Calculated properties

1. C4Ta7Zr (No. 156): HSE06 DOS within ~0.4 eV of E_F 0.228 states/eV per atom
2. Te3Zr (No. 11), selenium replacing tellurium (Se_{Te}) (site 3 of 3), substitution level 1/24: rMS-RPBEl DOS within ~0.4 eV of E_F 0.285 states/eV per atom
3. CdPd6Pt (No. 123): r2SCAN DOS within ~0.4 eV of E_F 1.255 states/eV per atom
4. Ni5SbGe2S8 (I-4m2), far pair: HSE06 DOS within ~0.4 eV of E_F 0.509 states/eV per atom
5. Ir5Sn7 (I4mm), Al substituting for Sn (site 2 of 3), 1 in 21: HSE12s DOS within ~0.4 eV of E_F 0.313 states/eV per atom
6. Hf2InPd3 (No. 164), cadmium replacing indium (Cd_{In}), substitution level 1/6: HSE06 DOS within ~0.4 eV of E_F 0.466 states/eV per atom
7. MoTa3W3 (No. 8), neutral molybdenum vacancy defect (v_{Mo}), calculated in a cell of 28 atoms: HSE06 DOS within ~0.4 eV of E_F 0.607 states/eV per atom
8. UMoB4 (Cmmm), Hf substituting for U, 1 in 4: LDA DOS within ~0.4 eV of E_F 0.674 states/eV per atom, largest local magnetic moment (spin contribution) 0.000 μB
9. Nb2Cr3C2 (C2/m): r2SCAN DOS within ~0.4 eV of E_F 0.600 states/eV per atom, G_Hill 142.6 GPa, VRH Young's modulus 367.1 GPa, Hill-averaged Poisson ratio 0.287, aggregate compressional wave velocity V_P 7.775 km s⁻¹, polycrystalline shear wave velocity 4.246 km s⁻¹
10. Ge2MgSrZn (No. 119): r²SCAN+SOC DOS within ~0.4 eV of E_F 0.269 states/eV per atom
11. Pd3Cu3Sn2 (Pmm2): HSE12s DOS within ~0.4 eV of E_F 0.270 states/eV per atom
12. Au3Ca2In2Pd (No. 156), neutral gold vacancy defect (v_{Au}) (next to 3 Au, 4 Ca, 3 In and 1 Pd), calculated in a cell of 32 atoms: rMS-RPBEl DOS within ~0.4 eV of E_F 0.437 states/eV per atom